Calculated properties

With HSE12, we obtain for CaMg2S3 in C2/m a computed bandgap energy of 4.52 eV. With DFT-HSE06, we obtain for CsHgScCl6 (cesium mercury scandium chloride) in P312 a computed bandgap energy of 3.99 eV. With WC, we obtain for the Mn-Ag compound Mn3Ag2 in I4/mmm a magnetic moment of 2.15 μ_B/atom. With DFT-PBEsol, we obtain for In3GaTe2S2 in F222 (at 6 GPa) (remark: doubtful: the k-mesh, or the interpolation on it, may be too coarse) a mean atomic volume of 22.7 A^3/atom. With DFT-HSE06, we obtain for Fe6BSi2 in P-62m a magnetic moment of 1.61 μ_B/atom. With DFT-PBEsol, we obtain for CrO3 (chromium trioxide) in Pm-3m (remark: not the ground state; doubtful) a magnetic moment of 0.77 μ_B/atom. Calculations on Bi4S3Te3 in R3m with r2SCAN+D3(BJ) yield a mean atomic volume of 30.2 A^3/atom. Calculations on ThRhP in F-43m with MACE-MPA-0 (machine-learned potential) (remark: doubtful: the cell is unstable against strain in DFT) yield a second-order elastic constant C11 of 190.4 GPa, a second-order elastic constant C12 of 132.6 GPa and a second-order elastic constant C44 of -16.41 GPa.